crystal; space group; case; functional; remark; result
PbCd5S6; Pm; neutral sulfur monovacancy (site 4 of 6), 24-site supercell; DFT (r2SCAN); -; "average displacement of first-nearest-neighbor atoms away from the defect site -0.193 Å; max. displacement of host atoms 0.766 Å"
CaLaAsSe; R3m; -; DFT-LDA; -; effective mass of electrons 0.33 m_0
Ca8BiSb5; I-4; neutral Ca interstitial, 28-atom cell; DFT (r2SCAN); -; electronic DOS in a window of about ±0.4 eV centered on the Fermi energy 0.424 states/eV per atom
VPdAu; I4mm; (1 1 0) surface, thickness t = 9.7 Å; HSEsol; -; work function φ 4.68 eV
Nb15In; Pm-3m; neutral niobium monovacancy (site 2 of 4), 32-site supercell; DFT (PBEsol); -; electronic DOS in a window of about ±0.4 eV centered on the Fermi energy 1.082 states/eV per atom
WMoRu5Co; Amm2; neutral ruthenium monovacancy (site 1 of 3), 32-site supercell; hybrid DFT (HSE06); -; electronic DOS in a window of about ±0.4 eV centered on the Fermi energy 0.625 states/eV per atom
Sr2AgCu3P4; P-4m2; neutral antisite silver on the phosphorus sublattice (site 1 of 3), 30-site supercell; DFT (r2SCAN); -; electronic DOS in a window of about ±0.4 eV centered on the Fermi energy 0.303 states/eV per atom
MnIr5Sn6; P-62m; short dopant–dopant distance; DFT (r2SCAN); -; closest separation of the Mn atom pair 2.776 Å
Hf3Te2; I4/mmm; substitutional cobalt on the hafnium site (10-fold site), 1/15 substitution; DFT (r2SCAN); doubtful: it includes the strain energy of another functional's geometry; substitutional energy 1.04 eV
Li4OsH6; R-3c; Ir substituting for Os, 1 in 4; r²SCAN+rVV10; doubtful; "total spin magnetic moment of the cell 0.407 μB; largest single-site spin moment (m_max) 0.070 μB"
Cd2Zn2Te3S; Cm; -; PBEsol+D3(BJ); doubtful: it includes the strain energy of another functional's geometry; enthalpy of formation -0.28 eV atom⁻¹
MoSiC2; P-4m2; neutral antisite silicon on the molybdenum sublattice, 32-atom cell, μi = μi(pure element); DFT-LDA; doubtful: it includes the strain energy of another functional's geometry; formation enthalpy -1.51 eV